First-principles data

Fe4 Pt1 W1 (space group F-43m) | r2SCAN | interband part of Im ε(ω) at a photon energy of 0.5 eV 53 | interband part of Im ε(ω) at a photon energy of 0.75 eV 68 | interband part of Im ε(ω) at a photon energy of 1 eV 59 | interband part of Im ε(ω) at a photon energy of 1.25 eV 42 | interband part of Im ε(ω) at a photon energy of 1.5 eV 33 | interband part of Im ε(ω) at a photon energy of 2 eV 29
B2 Co4 O25 S6 (space group P-1) | r2SCAN+U | V$_{zz}$(B) -0.91 ×10²¹ V/m² | electric field gradient asymmetry η at the boron nucleus 0.03 | modulus of the boron nuclear quadrupole coupling e²Qq/h 0.894 MHz | highest NQR transition frequency for B 0.447 MHz
ordered Ba$_{0.5}$Sr$_{0.5}$Hf$_{0.5}$Zr$_{0.5}$O$_{3}$ (space group P2$_{1}$) | r2SCAN | V$_{zz}$(Ba) -4.41 ×10²¹ V/m² | electric field gradient asymmetry η at the barium nucleus 0.23 | modulus of the barium nuclear quadrupole coupling e²Qq/h 25.2 MHz | highest NQR transition frequency for Ba 12.7 MHz | V$_{zz}$(Sr) -3.35 ×10²¹ V/m² | electric field gradient asymmetry η at the strontium nucleus 0.07
Fe1 O7 P2 Sr1 (space group P2$_{1}$/c) | r2SCAN+U | V$_{zz}$(Sr) 2.80 ×10²¹ V/m² | electric field gradient asymmetry η at the strontium nucleus 0.85 | modulus of the strontium nuclear quadrupole coupling e²Qq/h 20.7 MHz | highest NQR transition frequency for Sr 3.23 MHz | V$_{zz}$(Fe) 12.9 ×10²¹ V/m² | electric field gradient asymmetry η at the iron nucleus 0.65
Cs1 Ge1 I6 Np1 (space group C2) | r2SCAN+rVV10 | net magnetization 0.4 μB per atom
Hf2Pt3Au (space group P4mm) | r2SCAN | density of electronic states at ε$_{F}$ 0.27 per eV per atom
RbLaCr2O8 (space group P4/nnc) | r2SCAN | cell volume per atom 16 Å^3/atom
Ba1 Pt2 Zn3 (space group C2/m) | r2SCAN | hyperbolic window width 0.00 eV | mean interband ε″ (800–2500 nm) 43
Ag1 Al1 Zn1 (space group P3m1) | r2SCAN | average Bader volume of Ag 18.5 Å3 | average Bader volume of Zn 15.9 Å3 | average Bader volume of Al 13.1 Å3
Ge1 Hg1 Se4 Sr1 (space group Ama2) | r2SCAN+rVV10 | band center ε_4p − E$_{VBM}$ of occupied Se states -2.19 eV
In4 Ru1 Y1 (space group Pmma) | r2SCAN | cell volume per atom 23 Å^3/atom
Cu1 Sc1 Se3 Sr1 (space group Cmcm) | r2SCAN | bulk modulus B 56 GPa
Ba1 Pt2 Sn2 (space group P2$_{1}$/m) | r2SCAN | cell volume per atom 24 Å^3/atom
Mg2 Mn1 O6 V1 (space group P1) | r2SCAN+U | shear modulus G 85.3 GPa | modulus of elasticity in tension 216 GPa | transverse contraction ratio 0.26 | mass density 4.18 g/cc | bulk modulus of elasticity 149 GPa | universal anisotropy factor A$_{U}$ 0.33
ordered Ba$_{0.4}$Sr$_{0.6}$Nb$_{2}$O$_{6}$ (space group P1) | r2SCAN | Ba 5p orbital occupancy per atom 5.9 | band center ε_5p − E$_{VBM}$ of occupied Ba states -10.88 eV | Nb 4d orbital occupancy per atom 2.5 | band center ε_4d − E$_{VBM}$ of occupied Nb states -3.85 eV | O 2p orbital occupancy per atom 4.9 | band center ε_2p − E$_{VBM}$ of occupied O states -2.42 eV
Heusler Cu$_{2}$TiIn (space group Fm-3m) | r2SCAN | second-order elastic constant C$_{11}$ 166 GPa | second-order elastic constant C$_{12}$ 119 GPa | second-order elastic constant C$_{44}$ 90.4 GPa
Cd2 F8 Li1 Mo1 (space group Cmmm) | r2SCAN+U | Cd 4d orbital occupancy per atom 9.9 | band center ε_4d − E$_{VBM}$ of occupied Cd states -6.83 eV | Mo 4d orbital occupancy per atom 3.8 | band center ε_4d − E$_{VBM}$ of occupied Mo states -2.31 eV | F 2p orbital occupancy per atom 5.7 | band center ε_2p − E$_{VBM}$ of occupied F states -4.05 eV
Cr1 F6 Rb3 (space group Fm-3m) | r2SCAN+U | net magnetization 0.3 μB per atom
ordered Hg$_{0.5}$Zn$_{0.5}$S (space group Cm) | r2SCAN | shear modulus G 23.2 GPa | modulus of elasticity in tension 62.5 GPa | transverse contraction ratio 0.35 | mass density 6.09 g/cc | bulk modulus of elasticity 67.4 GPa | universal anisotropy factor A$_{U}$ 1.0
B1 Pt2 (space group Pnnm) | r2SCAN | density of states at the Fermi energy including spin-orbit interaction 0.23 per eV per atom | cohesive energy including spin-orbit coupling 5.74 eV/atom
C$_{8}$H$_{7}$NO$_{6}$ (space group P2$_{1}$/m) | r2SCAN+rVV10 | V$_{zz}$(N) 1.98 ×10²¹ V/m² | electric field gradient asymmetry η at the nitrogen nucleus 0.70 | modulus of the nitrogen nuclear quadrupole coupling e²Qq/h 0.978 MHz | highest NQR transition frequency for N 0.905 MHz
Cl2 F5 Np1 (space group P-1) | r2SCAN+rVV10 | average Bader volume of Np 15.3 Å3 | average Bader volume of Cl 27.4 Å3 | average Bader volume of F 15.9 Å3
ordered Sc$_{0.125}$Al$_{0.875}$N (space group Cm) | r2SCAN + spin-orbit coupling | spin splitting of the valence band 2 meV | CB spin splitting 0.00 meV
C$_{11}$H$_{12}$N$_{2}$O$_{3}$S (space group P-1) | HSE06 | theoretical electronic band gap 4.0 eV
Cu2 Mg1 Zr1 (space group Fm-3m) | r2SCAN | ε$_{1}$ at 633 nm -0.59 | imaginary part of the dielectric function at 633 nm 12
WFe5 (space group P4/mmm) | r2SCAN | shortest Fe–Fe distance 2.47 Å | d$_{NN}$(W–Fe) 2.58 Å
Co1 Ge1 Y1 (space group Pnma) | r2SCAN | Y-4d N(E$_{F}$) per eV per Y atom 0.43 | Co-3d N(E$_{F}$) per eV per Co atom 0.62 | Ge-4s N(E$_{F}$) per eV per Ge atom 0.018 | Ge-4p N(E$_{F}$) per eV per Ge atom 0.24
La3 Mg1 N1 (space group Pmmm) | r2SCAN+rVV10 | interband part of Im ε(ω) at a photon energy of 3 eV 6.6 | interband part of Im ε(ω) at a photon energy of 5 eV 5.9
Ca2 Co1 Hf1 O6 (space group P2$_{1}$/c) | r2SCAN+U | ratio of bulk modulus to shear modulus 1.94 | longitudinal sound velocity 7.12 km/s | transverse wave speed c$_{T}$ 3.93 km/s | mean sound velocity v$_{m}$ 4.38 km/s | Debye temperature 581 K | amorphous limit of the lattice thermal conductivity 1.7 W/mK
Ir2 Rh1 Zn5 (space group I4/mmm) | r2SCAN (remark: metallic, and in good metals electrons carry most of the heat) | ratio of bulk modulus to shear modulus 2.58 | longitudinal sound velocity 4.84 km/s | transverse wave speed c$_{T}$ 2.45 km/s | mean sound velocity v$_{m}$ 2.74 km/s | Debye temperature 343 K | amorphous limit of the lattice thermal conductivity 0.96 W/mK
Al1 Pt8 Zn2 (space group C2/m) | r2SCAN | reflectance at a wavelength of 450 nm 60 % | reflectance at a wavelength of 550 nm 64 % | reflectance at a wavelength of 633 nm 65 % | reflectance at a wavelength of 650 nm 65 %
Ag1 F6 K2 Li1 (space group Fm-3m) | r2SCAN | energy separation to the next valence band of the same spin 0.20 eV